Li4NiFe3O8 (P2/m)
functional: r2SCAN meta-GGA
formation energy from the elements: -1.79 eV per atom